DFT results

DFT-HSE06 gives Mg_Si in alpha-quartz SiO2 (P3_221) (in its lowest form at each charge) (remark: the supercell may bias an open shell's anisotropy; not checked against measurements) a biaxial strain coefficient of the formation energy ((001) plane, tensile strain positive) in charge state -1, Fermi energy at the valence-band maximum of -82 meV/%, a minimum ∂E_form/∂ε over orientations, uniaxial tension along [100] with lateral relaxation, charge state -1, Fermi level at E_v of -58 meV/% and an upper limit over orientations of the formation energy vs. tensile strain slope, uniaxial stress along [100], charge -1, Fermi energy at the valence band edge of -5 meV/%.
DD-r2SCAN predicts that N_O–N_O in hexagonal La2O3 (in its lowest form at each charge) (remark: the supercell may bias an open shell's anisotropy; not checked against measurements) has a biaxial strain coefficient of the formation energy ((001) plane, tensile strain positive) in charge state +3, Fermi energy at the valence-band maximum of 20 meV/%, a minimum ∂E_form/∂ε over orientations, uniaxial tension along [100] with lateral relaxation, charge state +3, Fermi level at E_v of -35 meV/% and an upper limit over orientations of the formation energy vs. tensile strain slope, uniaxial stress along [100], charge +3, Fermi energy at the valence band edge of 73 meV/%.
DD-r2SCAN predicts that Fe_Zr in monoclinic ZrO2 (in its lowest form at each charge) (remark: the supercell may bias an open shell's anisotropy; not checked against measurements) has a biaxial strain coefficient of the formation energy ((001) plane, tensile strain positive) in charge state -1, Fermi energy at the valence-band maximum of 55 meV/% and a slope of defect formation energy vs. tensile strain, uniaxial stress along [100], charge -1, Fermi level at the valence band edge of -27 meV/%.
DFT-r2SCAN gives N on O's site next to N on O's site in rutile SnO2 (P42/mnm) (in its lowest form at each charge) (remark: the supercell may bias an open shell's anisotropy; not checked against measurements) a biaxial strain coefficient of the formation energy ((001) plane, tensile strain positive) in charge state -1, Fermi energy at the valence-band maximum of -79 meV/%, a minimum ∂E_form/∂ε over orientations, uniaxial tension along [100] with lateral relaxation, charge state -1, Fermi level at E_v of -39 meV/% and an upper limit over orientations of the formation energy vs. tensile strain slope, uniaxial stress along [100], charge -1, Fermi energy at the valence band edge of 8 meV/%.
DFT-HSE06 gives Fe_In in bixbyite In2O3 (in its lowest form at each charge) (remark: the supercell may bias an open shell's anisotropy; not checked against measurements) a (dE_f/dε_∥)_min over orientations, (001) biaxial strain, tension positive, q = +1, E_F = E_VBM of 76 meV/%, a largest (most positive) strain derivative of the formation energy among defect orientations, (001) biaxial tension, charge state +1, Fermi level at the valence band maximum of 92 meV/%, a minimum ∂E_form/∂ε over orientations, uniaxial tension along [110] with lateral relaxation, charge state +1, Fermi level at E_v of -23 meV/% and an upper limit over orientations of the formation energy vs. tensile strain slope, uniaxial stress along [110], charge +1, Fermi energy at the valence band edge of 79 meV/%.
DFT-r2SCAN predicts that N_O–F_O in B1 MgO (in its lowest form at each charge) (remark: the pair may not be bound; the supercell may bias an open shell's anisotropy; not checked against measurements) has a (dE_f/dε_∥)_min over orientations, (001) biaxial strain, tension positive, q = +2, E_F = E_VBM of -115 meV/%, a largest (most positive) strain derivative of the formation energy among defect orientations, (001) biaxial tension, charge state +2, Fermi level at the valence band maximum of -97 meV/%, a minimum ∂E_form/∂ε over orientations, uniaxial tension along [110] with lateral relaxation, charge state +2, Fermi level at E_v of -73 meV/% and an upper limit over orientations of the formation energy vs. tensile strain slope, uniaxial stress along [110], charge +2, Fermi energy at the valence band edge of -19 meV/%.
DFT-HSE06 predicts that a vacancy of N in Si2N2O (Cmc21) (in its lowest form at each charge) (remark: the same atoms are lower as another defect; the supercell may bias an open shell's anisotropy; not checked against measurements) has a strain derivative of the formation energy in charge state 0 under tensile biaxial strain in the (001) plane of -47 meV/% and a strain coefficient of the formation energy for uniaxial stress along [100], tension positive, charge state q = 0 of 6 meV/%.
DFT-HSE06 gives Al_Ge in rutile GeO2 (in its lowest form at each charge) (remark: the supercell may bias an open shell's anisotropy; not checked against measurements) a strain derivative of the formation energy in charge state 0 under tensile biaxial strain in the (001) plane of -20 meV/% and a strain coefficient of the formation energy for uniaxial stress along [100], tension positive, charge state q = 0 of -6 meV/%.